Simulation summary

wurtzite AlN (P6<sub>3</sub>mc), P at the Al position, q = -2, P relaxed off-site, no electron–phonon scattering, defect density 1e20 cm⁻³, T = 300 K, relaxation time approximation | PBEsol (partly with r2SCAN force constants) + T-matrix and Boltzmann transport (remark: the same calculation in r2SCAN missed its lab check on dopants that give free carriers; the defect's scattering is probably a little low) | phonon frequency at 50% cumulative lattice thermal conductivity: 4.9 THz | phonon mean free path (MFP) at which cumulative κ reaches 50% of the total: 53 nm
3C-SiC (F-43m), Li on Si's site, neutral, 3 unpaired electrons, 1e20 defects/cm³, 300 K, relaxation-time approximation | PBEsol (partly with r2SCAN force constants) + T-matrix and Boltzmann transport (remark: the same calculation in r2SCAN missed its lab check; leaves out scattering by the defect's spin or reorientation; may not be converged in the phonon mesh; the change in the bonds probably reaches beyond the atoms calculated; from a small supercell, whose images affect the defect strongly) | phonon frequency at 50% cumulative lattice thermal conductivity: 2.8 THz | phonon mean free path (MFP) at which cumulative κ reaches 50% of the total: 970 nm